Simulation summary

formula	symmetry	functional	ΔE(VB1–VB2) [eV]
BaCrO4	Cmcm	DFT (r2SCAN)	0.00
diindium trisulfide (In2S3)	I41md	r2SCAN+rVV10	0.00
LaBrCl2	P21/m	r2SCAN+rVV10	0.08
Zn2RbCs3Cl8	P-3m1	r2SCAN+rVV10	0.00
ZrY2K2S6	C2/m	r2SCAN+rVV10	0.00
Tl2AcSbTe4	P2/m	r2SCAN+rVV10	0.95
Tm2Sn2O7	Fd-3m	DFT (r2SCAN)	0.00
SiS2-type beryllium dibromide	-	r2SCAN+rVV10	0.32
C16H18O6	P-1	r2SCAN+rVV10	0.46
FrK2HoP2O8	P-3m1	DFT (r2SCAN)	0.00
YZnPS	R-3m	r2SCAN+rVV10	0.00
ordered Cd0.2Zn0.8O	I-4m2	DFT (r2SCAN)	0.00
C6H12PON3	R3m	r2SCAN+rVV10	0.00
Zn3La3Ge2SbO14	P321	DFT (r2SCAN)	0.00
ordered Ga0.5Al0.5Se	I4/mcm	DFT (r2SCAN)	0.67
NaTaO3	Cmcm	DFT (r2SCAN)	0.16
Mo3Te2Se4	P3m1	r2SCAN+rVV10	0.66
Bi2Ca4O9	P21/c	DFT (r2SCAN)	0.00
TiAg2Fr2Se4	C222	r2SCAN+rVV10	0.22
HgTiO3	R-3c	DFT (r2SCAN)	0.00
CsLi4NbO5	P-1	DFT (r2SCAN)	0.05
Sc2ErTl3Se6	C2/m	r2SCAN+rVV10	0.96
PbLuAuS3	Cmcm	DFT (r2SCAN)	0.30
Ir4Ta3LiSb4	I-42m	DFT (r2SCAN)	0.00
C4O2SCl4	C2/c	r2SCAN+rVV10	0.02
aluminum(III) oxide (Al2O3)	Pbca	DFT (r2SCAN)	0.00
MoSeI	F-43m	DFT (r2SCAN)	0.00
barium aluminum oxide (BaAl2O4)	P6322	DFT (r2SCAN)	0.00
LaCaAsSe	R3m	r2SCAN+rVV10	0.00
MgPoB2O6	R-3	DFT (r2SCAN)	0.85
Pb2Rb2Te2Se	C2/m	r2SCAN+rVV10	0.84
Sr2GaSbO6	P21/c	DFT (r2SCAN)	0.00